First-principles data

We ran rVV10 on AcF2I in P-3m1 (-2.4% uniaxial strain along [1-100]) and found that its volume per atom is 24.2 Å3/atom.
When Al4N3P in P3m1 (6 GPa) is calculated with r2SCAN meta-GGA, the DOS near EF (about ±0.2 eV) is 0.036 states/eV per atom.
We ran optB88-vdW on PbHf4Ge in I422 and found that its DOS near EF (about ±0.2 eV) is 0.422 states/eV per atom.
When LiRbS in P-6m2 is calculated with HSE06 hybrid DFT (remark: doubtful: it includes the strain energy of another functional's geometry), the formation energy from the elements is -1.22 eV per atom.
When spinel CdIn2O4 in Fd-3m is calculated with CAM-B3LYP, the calculated band gap Eg is 5.49 eV.
When B2 PdCu in Pm-3m (-1.5% biaxial strain in the (111) plane, other dimensions held) is calculated with PET-OMAD-S (machine-learned potential) (remark: without LO-TO splitting), the highest optical phonon frequency at Γ is 242 cm⁻¹.
We ran r2SCAN meta-GGA on BaAgGa3 in I4mm (+2.4% biaxial strain in the (001) plane) and found that its out-of-plane strain normal to (001) is -2.232 %.
When AcK2SbTe4 in P2/m is calculated with DFT (PBEsol) (remark: without LO-TO splitting), the highest optical phonon frequency at Γ is 139 cm⁻¹.
We ran r2SCAN meta-GGA on Zn2Be2Se3Te in R3m and found that its softest optical mode frequency at q = 0 (negative if unstable) is 40.66 cm⁻¹.
We ran r2SCAN meta-GGA on Na2Rb2SeTe in P4mm (at the lattice parameters of K2Na2SeTe) (remark: without LO-TO splitting) and found that its highest optical phonon frequency at Γ is 203 cm⁻¹.
We ran HSEsol on Zr2Co2Ag in Immm (remark: without LO-TO splitting) and found that its highest optical phonon frequency at Γ is 310 cm⁻¹.
When CsSnBr3 in R-3c is calculated with MS0, the formation energy from the elements is -1.35 eV per atom.
When NbLu2KO6 in R3 is calculated with WC, the calculated band gap Eg is 3.59 eV.
We ran r2SCAN meta-GGA on NaLaVO4 in P4/nmm (remark: not the ground state) and found that its maximum local spin moment is 0.767 μB.
We ran r2SCAN meta-GGA on AgCo4Nb in F-43m and found that its DOS near EF (about ±0.2 eV) is 1.023 states/eV per atom, its spin polarization around the Fermi energy is -58.71 % and its maximum local spin moment is 1.774 μB.
We ran r2SCAN meta-GGA on Al3N2P in Imm2 (-0.8% (001) biaxial strain) (remark: without LO-TO splitting) and found that its highest optical phonon frequency at Γ is 668 cm⁻¹.
When InNa3I2Cl4 in P-1 (+1% (001) biaxial strain) is calculated with HSE06 hybrid DFT (remark: without LO-TO splitting), the highest optical phonon frequency at Γ is 222 cm⁻¹.
We ran DFT (PBEsol) on AsInO3 in Pna2_1 and found that its effective mass of electrons is 1.07 m₀.
When AlNi6Zr in P4/mmm (+1.5% (110) biaxial strain) is calculated with HSE06 hybrid DFT, the volume per atom is 12.0 Å3/atom.
We ran SCAN on GaCs4I5 in I4 (remark: doubtful) and found that its effective mass of electrons is 0.77 m₀.
When PtLaGe3 in I4mm is calculated with MACE-MPA-0 (machine-learned potential), the shear modulus (VRH average) is 36.12 GPa, the Young's modulus E in the Hill approximation is 96.24 GPa, the single-crystal elastic constant C11 is 143.7 GPa, the single-crystal elastic constant C12 is 69.62 GPa, the single-crystal elastic constant C13 is 73.95 GPa and the single-crystal elastic constant C33 is 138.7 GPa.
When La4N2Se3 in C2/c is calculated with HSE06 hybrid DFT, the calculated band gap Eg is 2.40 eV.
When ilmenite NbLiO3 is calculated with PBEsol+DMFT, the largest long-lived d-shell local moment in the paramagnetic state is 0.000 μB and the highest instantaneous on-site magnetic moment of the d electrons is 1.365 μB.
When In3Nb2HfTi6 in Cmmm is calculated with r2SCAN meta-GGA, the longest Ti–X distance (X = first-shell neighbor) is 3.534 Å.
We ran PET-OMat-S (machine-learned potential) on AgPtSc2 in P4/mmm (remark: without LO-TO splitting) and found that its highest optical phonon frequency at Γ is 248 cm⁻¹.
We ran r2SCAN meta-GGA on Al2MoW3C2 in P3m1 and found that its DOS near EF (about ±0.2 eV) is 0.542 states/eV per atom.
We ran r2SCAN meta-GGA on delta′-NbN in P6_3/mmc (5 GPa) and found that its unit-cell edge length a is 2.955 Å, its cell parameter along the c axis is 5.553 Å, its volumetric mass density is 8.454 g/cc, its nearest-neighbor distance averaged over all atoms is 2.200 Å, its d_min(N–first shell) is 2.200 Å and its longest N–X distance (X = first-shell neighbor) is 2.200 Å. As measured, NbN (hexagonal) at ambient pressure has a density of 8.4 g/cm³. As measured, NbN (δ', anti-NiAs type, P63/mmc) at ambient pressure has a = 2.968, c = 5.535 Å (nominal formula, NbNx).
We ran DFT (PBEsol) on RbGeSbI6 in P312 and found that its effective mass of electrons is 0.52 m₀.
We ran r2SCAN meta-GGA on Li2KSb in Amm2 and found that its effective mass of electrons is 0.25 m₀.
We ran SOGGA on Zn2ZrCd in P4/mmm (remark: without LO-TO splitting) and found that its highest optical phonon frequency at Γ is 198 cm⁻¹.
We ran DD-r2SCANH on zincblende MgSe (+1.5% (111) biaxial strain) and found that its calculated band gap Eg is 4.27 eV. In experiments on unstrained MgSe (zinc blende, F-43m), the band gap is 4.05 eV (300 K).
When Pt2Ge in I4/mmm is calculated with DFT (PBEsol) (remark: without LO-TO splitting), the highest optical phonon frequency at Γ is 232 cm⁻¹.